Crystal & Symmetry & Case & Functional & Result \\
\hline
RbBaPS4 & Pnma & - & r2SCAN meta-GGA & separation between the STH level and the top of the valence band 1.22 eV; self-trapped hole (STH) binding energy 0.26 eV \\
MgC2 & Pmn21 & no spin & r²SCAN+rVV10 & calculated Eg (direct) 3.20 eV \\